Computed values

With r2SCAN+rVV10 with HSE06 band edges, we obtain for an As₂Te₃ (001)/LaSeF (0001) stack a valence band discontinuity ΔE_v (positive if higher in As₂Te₃) of -0.05 eV and a conduction band discontinuity ΔE_c (positive if higher in As₂Te₃) of -1.83 eV.
Calculations on a NiS (112̄0)/CuGaTe₂ (110) stack with r2SCAN+rVV10 with HSE06 band edges (remark: this method failed a lab check: a barrier's change between two metals on one substrate) yield a Schottky barrier height for electrons of 0.93 eV and a Schottky barrier height for holes of 0.27 eV.
Calculations on a film of Sc₂C (011̄1) on Y₂SiO₅ (101̄) with r2SCAN+rVV10 yield a shortest film–substrate distance of 2.07 Å and a potential step due to the interface dipole of 0.23 eV.
With r2SCAN+rVV10 with HSE06 band edges, we obtain for Ir(111) on NaCl(110) (rock salt structure) a Schottky barrier height for electrons of 3.11 eV.